DFT results

At the HSE06 on r2SCAN geometries level, an In atom (bonded to 4 O; to 5 O without the defect; 2.30 Å from the defect) at an O vacancy (charge +2; the missing O was bonded to 1 In, 1 Ga and 1 Zn; nearest metals Zn at 1.7 Å, Ga at 1.9 Å, In at 2.3 Å, Ga at 3.5 Å and Ga at 3.8 Å) in amorphous mixed oxide of indium, gallium and zinc in the atomic proportions 2:3:1 (remark: such values missed their lab check, which had only other elements; a learned potential made the glass) shows a ¹¹⁵In NMR quadrupolar coupling parameter C_Q of 491 MHz.
At the r2SCAN+rVV10 on rev-vdW-DF2 geometries level, an ordered monolayer of the carboxylic acid C12H25NO2 (R-COOH → RCOO* + ½ H2, R = 11-aminoundecyl) on pristine RuAl(110) (3.99 molecules per nm², 1 per cell) (remark: this kind of calculation missed its lab check; r2SCAN+rVV10's magnetism here may be an artefact; such changes were mostly too negative) shows a ΔWF upon coating of -2.31 eV.
According to HSE, Si-site Tc (Tc_{Si}) in α-quartz SiO2 (P3221) (charge -1, spin 2, about C2 symmetry, nucleus: O with 1 Si at 1.58 Å and 1 Tc at 1.96 Å, 1.96 Å from the atom with the most spin, mean of 2 alike) has a local p-channel spin population (PAW-sphere projection) of 0.078 electrons.
According to r2SCAN+rVV10, layered hexagonal (held flat) ZnO with Li on 4.17% of the cation sites and B on 4.17% of the cation sites (stress-free, one quasi-random Zn44Li2B2O48 cell) (remark: not checked against measurements) has a ΔE relative to wurtzite of 119.9 meV per formula unit.